Simulation summary

We ran r²SCAN on tetragonal Hf4ZrRh (110) (space group P4/mmm, tetragonal) (6.8 Å film) and found that its electronic DOS in a window of about ±0.2 eV centered on the Fermi energy is 1.209 states/eV per atom. When tetragonal Ir2CoNi (100) (space group I-4m2, tetragonal) (7.2 Å film) is calculated with HSE, the electronic DOS in a window of about ±0.2 eV centered on the Fermi energy is 0.434 states/eV per atom, the spin polarization around the Fermi energy is -5.91 % and the largest local spin magnetic moment μ_spin is 2.229 Bohr magnetons. We ran r²SCAN on tetragonal LuPb2 (100) (space group I4/mmm, tetragonal) (7.7 Å film) and found that its electronic DOS in a window of about ±0.2 eV centered on the Fermi energy is 0.926 states/eV per atom. When the (001) surface of Ti2Fe3Pt4 (space group C2/m) (15.3 Å film) is calculated with BEEF-vdW (remark: doubtful), the electronic DOS in a window of about ±0.2 eV centered on the Fermi energy is 0.867 states/eV per atom, the spin polarization around the Fermi energy is -26.27 % and the largest local spin magnetic moment μ_spin is 2.946 Bohr magnetons. When rhombohedral MgCo4Ga3 (space group R-3m, rhombohedral) is calculated with DFT-LDA, the electronic DOS in a window of about ±0.2 eV centered on the Fermi energy is 0.346 states/eV per atom. We ran DFT-LDA on the (100) surface of Cu8Ge (space group I4/mmm) (7.6 Å film) and found that its electronic DOS in a window of about ±0.2 eV centered on the Fermi energy is 0.345 states/eV per atom. We ran HSE on orthorhombic MnGaB (110) (space group Cmmm, orthorhombic) (8.3 Å film) and found that its electronic DOS in a window of about ±0.2 eV centered on the Fermi energy is 0.273 states/eV per atom, its spin polarization around the Fermi energy is -26.85 % and its largest local spin magnetic moment μ_spin is 3.305 Bohr magnetons. We ran r²SCAN+SOC on Cu3Au-type Pt3In (311) (6.0 Å film) and found that its electronic DOS in a window of about ±0.2 eV centered on the Fermi energy is 0.795 states/eV per atom. We ran GGA-PBEsol on hexagonal Mn2IrN (11-20) (space group P-6m2, hexagonal) (6.6 Å film) (remark: doubtful) and found that its electronic DOS in a window of about ±0.2 eV centered on the Fermi energy is 0.910 states/eV per atom, its spin polarization around the Fermi energy is 1.90 % and its largest local spin magnetic moment μ_spin is 2.371 Bohr magnetons. We ran PBEsol+D3 on the (001) surface of Li2AuSn2 (space group I41/amd) (19.6 Å film) (remark: doubtful) and found that its electronic DOS in a window of about ±0.2 eV centered on the Fermi energy is 0.371 states/eV per atom. When the (10-10) surface of NbTi2C3 (space group P-3m1) (13.3 Å film) is calculated with HSE, the electronic DOS in a window of about ±0.2 eV centered on the Fermi energy is 0.137 states/eV per atom. When monoclinic Fe4ZnGa (110) (space group C2/m, monoclinic) (3.5 Å film) is calculated with r²SCAN, the electronic DOS in a window of about ±0.2 eV centered on the Fermi energy is 0.839 states/eV per atom and the spin polarization around the Fermi energy is -47.35 %. When tetragonal Y5Sn3 (101) (space group I4/mcm, tetragonal) (13.5 Å film) is calculated with MS-B86bl, the electronic DOS in a window of about ±0.2 eV centered on the Fermi energy is 1.052 states/eV per atom. When orthorhombic CaScNi2Al4 (space group Amm2, orthorhombic) is calculated with r²SCAN, the electronic DOS in a window of about ±0.2 eV centered on the Fermi energy is 0.482 states/eV per atom. We ran vdW-DF-cx on the (110) surface of Pd5Te (space group C2/m) (9.2 Å film) and found that its electronic DOS in a window of about ±0.2 eV centered on the Fermi energy is 0.681 states/eV per atom. When orthorhombic CaPtAl4 (110) (space group Cmcm, orthorhombic) (4.0 Å film) is calculated with vdW-DF-cx (remark: doubtful), the electronic DOS in a window of about ±0.2 eV centered on the Fermi energy is 0.563 states/eV per atom.